{"compound": "crystalline NbOCl3", "system": "chain structure, space group P-421m, 4 formula units per primitive cell", "method": "r²SCAN+rVV10//rev-vdW-DF2", "remark": "the same calculation in rev-vdW-DF2 missed its lab check on differences between like compounds; melting and decomposition are ignored; the crystal's vibrations may need more k-points", "log10 of the vapor pressure in Pa (25 °C)": -6.8, "log10 of the vapor pressure in Pa (125 °C)": -1.2, "log10 of the vapor pressure in Pa (175 °C)": 0.6, "log10 of the vapor pressure in Pa (225 °C)": 2.1, "sublimation temperature at a vapor pressure of 1 Torr [K]": 500}